We ran DFT-r2SCAN on polar orthorhombic (Pca21) HfO2 with Cd on 6.25% of the cation sites and compensating vacancies on 3.12% of the O sites (zero stress, one Hf30Cd2O62 special quasirandom structure (SQS)) (remark: not checked against measurements) and found that its arithmetic mean of the Voigt and Reuss bulk moduli is 208 GPa and its Hill average of the shear modulus, μ_H is 102 GPa.
When La-substituted polar orthorhombic HfO2 with La on 6.25% of cation sites, having compensating vacancies on 1.56% and uncompensated vacancies on 3.12% of its O sites (zero stress, one Hf30La2O61 special quasirandom structure (SQS)) is calculated with r2SCAN+rVV10 (remark: not checked against measurements), the arithmetic mean of the Voigt and Reuss bulk moduli is 204 GPa and the Hill average of the shear modulus, μ_H is 105 GPa.